Compound	Symmetry	Functional	Result
Ag3Mn	I4/mmm	DFT-PBEsol	lowest principal resistivity ρ_min at 300 K (phonon scattering only) 6.23 micro-ohm cm; magnitude of the average transport spin polarization (electron–phonon scattering only) 0.00 %; maximum current spin polarization in any direction (electron–phonon scattering only) 0.00 %
Cu4Ge4Mg2Pm	I4/mmm	DFT-r2SCAN	lowest principal resistivity ρ_min at 300 K (phonon scattering only) 11.22 micro-ohm cm; resistivity anisotropy ρ_max/ρ_min 2.09; phonon-limited resistivity at 77 K from the Ziman formula (r2SCAN) 2.31 micro-ohm cm; phonon-limited temperature coefficient of resistivity α (r2SCAN, 300 K) 0.358 % per K; r2SCAN Drude scattering time τ at 300 K 14.3 fs; r2SCAN plasma frequency 5.02 eV